GGA-PBEsol gives a silver-on-gold substitution (AgAu) (4-fold site) in orthorhombic BaAu2GaSi (Cmme, no. 67) (substituted fraction x = 1/12) a substitutional energy of 0.48 eV.

HSE gives the (0 1 0) face of orthorhombic SrFe2ZrO6 (Pmn2_1, no. 31) (film thickness 11.0 Å) (remark: not the ground state; doubtful: the cells may be in different spin or electronic states, so their differences needn't come from the stated change) a calculated bandgap of 0.70 eV.

GGA-PBEsol gives the (11-20) face of rhombohedral Pt2PdGe4 (R-3m, no. 166) (film thickness 9.9 Å) a work function of 4.72 eV.

r²SCAN+SOC predicts that the (11-20) face of hexagonal Mg4IrRhGe2 (P-6m2, no. 187) (film thickness 10.7 Å) (remark: doubtful: it includes the strain energy of another functional's geometry) has a specific surface energy of 1.29 J m-2.

r²SCAN+rVV10 gives a neutral iron vacancy (VFe) in tetragonal FePd6Al (P4/mmm, no. 123) (32-atom supercell, elemental reference states) (remark: doubtful: it includes the strain energy of another functional's geometry) a defect formation enthalpy ΔHf of 1.96 eV.

PBEsol+DMFT predicts that a tungsten-on-vanadium substitution (W_V) (site 1 of 2) in trigonal Ta2NbV2N5 (P3m1, no. 156) (substituted fraction x = 1/8) has a largest long-lived d-shell local moment in the paramagnetic state of 0.067 Bohr magnetons and a largest unscreened (instantaneous) d-shell local moment of 1.682 Bohr magnetons.

DFT-LDA predicts that a bismuth-on-selenium substitution (BiSe) (next to 2 Ti and 1 Zr) in monoclinic ZrTiSe4 (P2/m, no. 10) (25% Bi-doped) has a DOS near EF (about ±0.4 eV) of 0.579 states/eV per atom.

r²SCAN+rVV10+SOC gives the (100) surface of Hf6MoAl (I4/mmm) (11.3 Å film) a work function of 4.19 eV.

SevenNet-0 (machine-learned potential) predicts that an antimony-on-phosphorus substitution (SbP) (site 2 of 4) in rhombohedral Ga3Al4P4As3 (R3m, no. 160) (substituted fraction x = 1/12) has a substitutional energy of 0.82 eV.

HSE predicts that a neutral Te-on-Se antisite (site 2 of 2) in a sheet of Mo4S5Se2Te (36-atom cell) (remark: doubtful) has an ionization potential of 5.62 eV.

GGA-PBEsol gives the (1 0 0) face of orthorhombic TiMo6 (Fmmm, no. 69) (film thickness 4.7 Å) a specific surface energy of 3.34 J m-2.

HISS+SOC predicts that Zn substituting for Cu in AgCu2O4 (C2/c) (1 in 8) has a DOS near EF (about ±0.4 eV) of 0.225 states/eV per atom.

GGA-PBEsol predicts that the (1 1 0) face of monoclinic Na5Cl4Br (C2/m, no. 12) (film thickness 11.4 Å) has a calculated Eg (direct) of 4.290 eV.

r²SCAN+D3(BJ)-ATM predicts that a phosphorus-on-oxygen substitution (PO) (site 1 of 4) in monoclinic CaGa4O7 (C2/c, no. 15) (substituted fraction x = 1/14) (remark: doubtful: the k-mesh, or the interpolation on it, may be too coarse) has a total spin magnetic moment of the cell of 0.500 Bohr magnetons and a maximum spin magnetic moment on a single atom of 0.199 Bohr magnetons.

SevenNet-l3i5 (machine-learned potential) predicts that monoclinic CoPd2PtNi8B4 (Cm, no. 8) has a polycrystalline shear wave velocity of 2.564 km s⁻¹ and a θD from elastic constants of 396.3 K.

rMS-RPBEl predicts that a tin-on-bismuth substitution (SnBi) in tetragonal FeBi2 (I4/mcm, no. 140) (substituted fraction x = 1/16) (remark: doubtful: it includes the strain energy of another functional's geometry) has a substitutional energy of -0.32 eV.